| formula | symmetry | functional | valence-band spin splitting Δ$_v$ [meV] | linear-in-k valence-band spin-splitting parameter [eV Å] | conduction band spin-splitting energy [meV] | conduction-band spin-splitting coefficient α [eV Å] |
|---|---|---|---|---|---|---|
| BaTi$_2$F$_{10}$ | C2/c | r²SCAN + SOC | 0.00 | 0.00 | 0.00 | 0.00 |
| Ba$_3$BP$_3$O$_{12}$ | Ibca | r²SCAN + SOC | 0.00 | 0.00 | 0.00 | 0.00 |